| Formula | Case | Theory | Remark | Bader charge of C (ground state) [e] | Bader charge of C (with the core hole, counting its charge) [e] | Adsorbate's gain of Bader electrons with the core hole (which overstates the charge transfer) | Range of the initial-state C 1s shifts over the like atoms (highest less lowest) [eV] |
|---|---|---|---|---|---|---|---|
| amorphous InGaZnO4 with 6.9 OH groups/nm² | C atom (bonded to 3 H and N; one of 8 alike) of intact adsorbed Ti(NMe2)4, surface coverage 0.86 nm⁻² | r2SCAN on r2SCAN+rVV10 geometries | one small patch, and a learned potential made the glass; the surface is metastable, as it has a lower form | 0.37 | -0.77 | 0.14 | 0.70 |